| Formula | System | Theory | Highest normal-mode frequency (harmonic) [cm-1] |
|---|---|---|---|
| [ScCl₂(OH)(H₂O)₃] in water | distorted octahedral structure, 2S + 1 = 1 | B3LYP-D4/C-PCM with no outer waters | 3836 |
| [Y(C₂H₃O₂)(OH)(H₂O)₅]+ in aqueous media | distorted dodecahedral, singlet, ligand bound by 2 carboxyl O; ligand, in any protonation state: acetate | B3LYP-D4/C-PCM with no outer waters | 3842 |
| [Au(C₃H₃O₄)(H₂O)] in water | linear, singlet, ligand bound by 1 carboxyl O, protonated at carboxyl O; ligand, in any protonation state: malonate | B3LYP-D4/C-PCM with no outer waters | 3775 |
| aqueous [Ge(C3H4O3)(OH)4]²⁻ | octahedral, singlet, ligand bound by 1 alcohol O and 1 carboxyl O; ligand, in any protonation state: L-lactate | B3LYP-D4/C-PCM with no outer waters | 3810 |